GaP, substitutional Cr impurity at the Ga site, charge 0, spin 3/2, about C3v symmetry, nucleus: Cr with 4 P at 2.36 to 2.38 Å, part of the defect and with the most spin / HSE06 (remark: not checked against measurements) / quadrupole coupling eQVzz/h of ⁵³Cr 31.6 MHz / field-gradient asymmetry η 0.00
ordered Hf0.5Zr0.5O2 (space group Pc), substitutional Cr impurity at the Hf site, polar orthorhombic phase, Hf and Zr in alternate (001) planes, charge -1, spin 3/2, about C1 symmetry, nucleus: Cr with 6 O at 1.94 to 2.21 Å, part of the defect and with the most spin / DD-PBE0 on HSE06 geometries (remark: not checked against measurements) / quadrupole coupling eQVzz/h of ⁵³Cr -6.75 MHz